Calculations on a Ga atom (bonded to 4 O; 2.46 Å from the defect) at interstitial H (charge -1; as H on metal; nearest metals Ga at 1.6 Å, Ga at 2.2 Å, Ga at 2.5 Å, Ga at 2.6 Å and Ga at 3.2 Å) in non-crystalline Ga2O3 with LAK on r²SCAN geometries (remark: such values missed their lab check; a learned potential made the glass; usually not the lowest form at this charge; includes a lasting rearrangement of the glass) yield a ⁷¹Ga quadrupole coupling constant (C_Q) of 23.5 MHz.
With r²SCAN on HSE06 geometries, we obtain for Sn incorporated on the Ga sublattice neighboring the F interstitial (Sn_Ga–F_i) in Ga1 In1 O4 Zn1 (P2/m) (Ga and Zn ordered in rows, charge +1, spin 1/2, about Cs symmetry, nucleus: Sn with 5 O at 2.01 to 2.11 Å and 1 F at 2.07 Å, part of the defect, 4.28 Å from the atom with the most spin) a Voronoi spin population of the atom of 0.000 electrons.
Calculations on the reactant complex for gas-phase abstraction from GaF3 by atomic hydrogen to give GaF2 and HF (spin-1/2 state) with r²SCAN-D4//ωB97X-D3(BJ) (remark: not checked against measurements) yield an enthalpy relative to the separated reactants at 298 K of -20.9 kJ/mol.
Calculations on wurtzite AlN co-doped with Ca (16.7% of cation sites) and Ti (16.7% of cation sites) ((0001)-oriented film at -2% biaxial strain, single Al32Ca8Ti8N48 special quasirandom structure) with DFT (PBEsol) (remark: the same calculation in r2SCAN+rVV10 missed its lab check) yield an ordinary component of the high-frequency dielectric tensor, E ⊥ c of 5.65 and a high-frequency relative permittivity ε_∞ along c of 5.88.
With LC-ωPBE-D3(BJ)/SMD//B3LYP-D4, we obtain for OH⁻-induced B–F cleavage of the [B(OH)3-F]⁻ anion in water (3 extra explicit H2O, [etchant] = 1 M, dissociative mechanism) (remark: this method missed its lab check; the change with temperature is unreliable; continuum solvation is poor at so high a charge) a log₁₀(k_TST/s⁻¹) per bond (80 °C, [etchant] = 1 M) of 1.4.
Calculations on the reaction [C4H9S]* + Ru(tmm)(CO)3 → [C4H9S]Ru(tmm)(CO)2* + CO (Ru(tmm)(CO)3 = tricarbonyl(trimethylenemethane)ruthenium) at a full inhibitor layer of butanethiol (bound by BuSH + OH* → C4H9S* + H2O; 2.7 per nm²) on amorphous TiO2 with 4.1 OH per nm² (1.46 nm² cell, gas at 10 Pa) with transition-state theory on HSE06-D3(BJ)//r²SCAN+rVV10 (remark: not checked against measurements; from a constrained structure, not a true saddle; one patch of a glass that a learned potential made; with estimated vibrations) yield a log10 of the site-normalized net reaction rate in s⁻¹ at 150 °C, with competing channels neglected of -9.8, a log10 of the site-normalized net reaction rate in s⁻¹ at 250 °C, with competing channels neglected of -8.1 and a log10 of the site-normalized net reaction rate in s⁻¹ at 350 °C, with competing channels neglected of -6.9.
Calculations on an O atom (bonded to 2 In and 1 Ga; 2.70 Å from the defect) at an O vacancy holding one H (charge +1; as H on metal; the missing O was bonded to 2 In and 2 Zn; nearest metals In at 1.9 Å, Zn at 1.9 Å, In at 2.4 Å, Zn at 2.4 Å and Zn at 3.7 Å) in amorphous mixed oxide of indium, gallium and zinc in the atomic proportions 2:1:3 with HSE06 on r²SCAN geometries (remark: such values missed their lab check; a learned potential made the glass) yield a ¹⁷O quadrupole coupling C_Q (eQV_zz/h) of 4.15 MHz.
Calculations on gaseous SbMe2(NCO) with PBE0-D3(BJ) yield a dipole moment of 3.88 D, a HOMO energy level of -7.04 eV, a computed HOMO/LUMO gap, ΔE_H-L of 6.00 eV, a zero-point vibrational energy of 224.8 kJ/mol, a S°(298 K) of 396 J/(mol K) and a harmonic wavenumber of the strongest infrared band of 2334 cm⁻¹.
With PBE0-D3(BJ)//ωB97X-D3(BJ), we obtain for the gas-phase dissociative ionization e⁻ + Zr(NMe2)2(OH)2 → Zr(NMe2)2(OH) + OH⁺ + 2 e⁻ (remark: not checked against measurements) a 0 K thermochemical limit for the reaction of 18.19 eV.
Calculations on (La_Zr, V_O) defect pair at the 180° domain wall parallel to (010) in the polar orthorhombic Pca2₁ phase of ZrO2 (tetragonal mode preserved across the wall, polar layers in registry, q = +1, defect pair at (0, 0, 0) and (-0.25, -0.25, -0.25) in the nonpolar parent cell, 3-fold coordinated O site, one pair per 54 Å² of wall) with HSE06 on r²SCAN+rVV10 geometries (remark: not checked against measurements; the defect's form is only metastable; uncorrected for its images' field, which can attract the wall; the defect changes its form as the wall passes) yield a magnitude of the defect energy difference between the two domains of 0.235 eV.
Calculations on A15 Mo3Ge (orientation-averaged, single crystal, diffuse surface scattering (p = 0)) with PBEsol + a Boltzmann size-effect model (remark: not checked against measurements; its bulk resistivity comes from a calculation that missed its lab check) yield a ρ(295 K) of a square wire, w = h = 5 nm of 32.6 μΩ·cm, a ρ(295 K) of a square wire, w = h = 10 nm of 23.3 μΩ·cm, a ρ(295 K) of a square wire, w = h = 20 nm of 18.8 μΩ·cm and a ρ(295 K) of a square wire, w = h = 50 nm of 16.2 μΩ·cm.
Calculations on the gas-phase EI fragmentation pathway MnI(CO) + e⁻ → Mn(CO) + I⁺ + 2e⁻ with ωB97M-V//ωB97X-D3(BJ) (remark: not checked against measurements; includes a large, rough spin-orbit shift; a ligand is only loosely held, with no true bond) yield a 0 K thermochemical limit for the reaction of 12.93 eV.
Calculations on CHC adsorbed on O-precovered Ru(0001) with 9.8 O atoms per nm² (1.02 nm² of surface per periodic cell) with rev-vdW-DF2 yield a net Bader charge of the adsorbate of -0.50 e, a work function shift upon adsorption of -0.37 eV and a highest-frequency harmonic mode of the adsorbate of 3129 cm⁻¹.
Calculations on the gas-phase reaction Si(CH3)3(OC(CF3)(CHC(CF3)(O))) → Si(CH3)(OC(CF3)(CHC(CF3)(O))) + C2H6 with RPBE//PBE0-D3(BJ) (remark: not checked against measurements; a ground state's spin is unsure) yield a reaction enthalpy Δ_rH at T = 298 K of 138.4 kJ/mol.
Calculations on the reaction [C2H5O]* + Hf(NMe2)4 → NMe2* + [C2H5O]Hf(NMe2)3 (Hf(NMe2)4 = tetrakis(dimethylamido)hafnium) at a full inhibitor layer of ethanol (bound by EtOH + OH* → C2H5O* + H2O; 5.4 per nm²) on amorphous Al2O3 surface bearing 7.2 OH groups per nm² (supercell area 1.11 nm², p_gas = 10 Pa) with transition-state theory on rev-vdW-DF2//r²SCAN+rVV10 (remark: not checked against measurements; from a constrained structure, not a true saddle; in the adsorbed product the ligand only bridges to the surface; one patch of a glass that a learned potential made; the products lie above the transition state; the slab has a lower form; with estimated vibrations) yield a log10 k_r (reverse reaction, k_r in s⁻¹) at 250 °C of 10.2.
Calculations on a rearranged model of amorphous SiO2 with OH termination in which chlorine replaces 0.7 OH groups per square nanometer (simulation cell with a 1.45 nm² cross-section parallel to the surface) with r²SCAN+rVV10 (remark: one patch of a glass that a learned potential made) yield an avg. Bader partial charge prior to modification, surface Si binding 1 added Cl of 3.35 e, a post-modification mean Bader charge of surface Si bound to 1 added Cl of 3.29 e, an initial mean bond distance to back-bonded O neighbors, intact bonds, for surface Si that takes up 1 added Cl of 1.634 Å and a mean Si–O back-bond length after modification, intact back bonds of surface Si bonded to 1 added Cl of 1.626 Å.
With ωB97M-V//ωB97X-D3(BJ), we obtain for the gas-phase dissociation ZnEt2(NHMe2)⁺ → ZnEt(NHMe2)⁺ + C2H5 (remark: not checked against measurements) a reaction energy for dissociation at 0 K of 0.56 eV.
Calculations on the gas-phase reaction AlH2(EtCp) → AlH + EtCpH (EtCpH: 1-ethylcyclopentadiene) with RPBE//PBE0-D3(BJ) (remark: the same calculation in ωB97M-V missed its lab check on main-group barriers; a bond opens before this saddle, over an unknown barrier) yield a ΔH‡(298 K), single step of 174.5 kJ/mol.
Calculations on the aqueous cleavage of the Si-N bond of Si(NH2)3-NHSi(OH)3 (a cluster model of silicon nitride) by F⁻ (3 further explicit waters, etchant at 1 mol/L, associative path) with ωB97M-V/C-PCM//B3LYP-D4 (remark: this method missed its lab check; ωB97M-V's Si-N barriers are far below those from measured etch rates) yield an overall free-energy barrier ΔG‡ (25 °C, largest climb from the reactants or any earlier minimum) of 54.0 kJ/mol and a log₁₀(k_TST/s⁻¹) per bond (25 °C, [etchant] = 1 M) of 3.3.
Calculations on monoclinic (P21/c) Hf0.5Zr0.5O2 with Sc on 6.25% of the cation sites and compensating vacancies on 1.56% of the O sites (clamped to the polar phase's (001) plane at +2% biaxial strain, in its own lowest orientation, one quasi-random Hf15Zr15Sc2O63 cell) with HSE06 on r²SCAN+rVV10 geometries (remark: not checked against measurements) yield a HOMO energy relative to the polar Pca2_1 film, anion-aligned of 0.09 eV and a CBM relative to the polar Pca21 film's CBM, anion-aligned of 0.12 eV.
With r²SCAN-D4//ωB97X-D3(BJ), we obtain for the gas-phase dissociative electron attachment e⁻ + PtOBr → PtBr⁻ + O (remark: not checked against measurements; includes a large, rough spin-orbit shift; a ground state's spin is unsure) a 0 K thermochemical limit for the reaction of 2.32 eV.
With PBE0-D3(BJ)//ωB97X-D3(BJ), we obtain for the reaction CH2(SiH3)2(g) + e⁻ → CH2SiH3⁻(g) + SiH3(g) (parent molecule: 1,3-disilapropane) (remark: not checked against measurements) a 0 K thermochemical limit for the reaction of 2.68 eV.
Calculations on H⁻ formation from gaseous PH3 by electron-induced ion-pair dissociation, leaving PH2⁺ with ωB97M-V//ωB97X-D3(BJ) (remark: not checked against measurements) yield a 0 K thermochemical limit for the reaction of 12.42 eV.
Calculations on Sn incorporated on the Zn sublattice neighboring a Zn vacancy (SnZn–VZn) in O1 Zn1 (q = +1, S = 1/2, approximately C1 symmetry) with r²SCAN on HSE06 geometries yield a sum of O atomic spin populations of 0.92 electrons, a sum of Sn atomic spin populations of 0.00 electrons and a sum of Zn atomic spin populations of 0.08 electrons.